Hf3TiNb2N6 [P-3m1]
functional: DFT (PBEsol)
N(E) within ~0.4 eV of E_F: 0.363 states/eV per atom

NaV2S4 [P2/m], on the lattice of NaCr2S4
functional: DFT (PBE)
calculated energy gap: 0.00 eV

VTi [Pmmn]
functional: DFT (PBE)
remark: doubtful
Fermi-surface average of v_F: 2.512 10⁵ m/s

GaGe [F-43m], with the lattice vectors of SnGe
functional: MACE-MPA-0 (machine-learned potential)
K_0: 21 GPa

TaTiGe2Si2 [F222]
functional: DFT-LDA
V/N: 14.6 A^3/atom

InTlMg10 [C2], -3.6% equibiaxial strain in (001), other strain components zero
functional: DFT (PBEsol)
N(E) within ~0.4 eV of E_F: 0.368 states/eV per atom
elastic strain energy: 19.40 meV atom⁻¹
average in-plane stress (tensile positive): -4.160 GPa

Si2AsP, sheet
functional: AM05
calculated minimum direct band gap: 1.812 eV

Zr2PbBaO6 [Pmm2], -0.8% axial strain in the [001] direction
functional: LAK
calculated energy gap: 4.04 eV